Task: estimate the DFT-PBE result for an atomically thin sheet of Ta3Se4S2 (remark: doubtful: it includes the strain energy of another functional's geometry).
Answer: enthalpy of mixing from the two-dimensional end members TaS2 and TaSe2 of the same structure type -1.713 meV per atom

Q: What does DFT-PBEsol give for an atomically thin sheet of Ta2Se3S (remark: doubtful: the cell and its end members may not have kept one structure)?
A: The enthalpy of mixing from the two-dimensional end members TaS2 and TaSe2 of the same structure type is -3.985 meV per atom.